Task: estimate the r2SCAN+rVV10 result for the band of the umbrella of SiH3 bonded to Si (one mode per cell) at the reacting site after the step Si2H6(g) → Si2H5* + H* (at the two atoms of one dimer (bare Si and bare Ge)) on otherwise H-terminated Si(001)-2×1 (2.4 nm² per periodic cell) (remark: not checked against measurements; this method's intensities are noisy on Si and Ge, and weak ones by twofold or more; the product may have lower forms).
Answer: out-of-plane IR intensity per cell 3.0 km/mol

Task: estimate the r2SCAN+rVV10 result for the band of the bend of OH bonded to Ga and Si (one mode per cell) at the reacting site after the step O-H* + GaMe3 → O-GaMe2* + CH4 on hydroxylated α-cristobalite SiO2(101) (single silanols, 4.9 OH/nm²) (1.6 nm² per periodic cell) (remark: not checked against measurements; the product may have lower forms).
Answer: out-of-plane IR intensity per cell 77 km/mol